crystal & space group & case & theory & remark & result & experimental value \\
\hline
Ti2Cu & I4/mmm & Au substituting for Cu, 20% Au & r2SCAN & - & cell length a 2.941 angstrom; c 10.85 angstrom; average bond length at the dopant site (12 nearest neighbors) 2.825 angstrom; relative change in volume per atom 2.561 % & - \\
pyrite-type SnO2 & Pa-3 & - & LDA & doubtful: it includes the strain energy of another functional's geometry & formation energy -1.93 eV per atom & SnO2 (cassiterite, P42/mnm): formation enthalpy = -580.8 kJ/mol (298.15 K) \\
Au1 In1 Sn8 & C222 & - & r2SCAN & - & mean density of states in a window of roughly ±0.4 eV centred on E_F 0.395 states/eV per atom & - \\
ordered Ga₀.₅Al₁.₅O₃ & R3 & neutral Al vacancy (site 1 of 3), 40-atom cell, chemical potentials of the pure elements & PBEsol & - & E_f 12.23 eV & - \\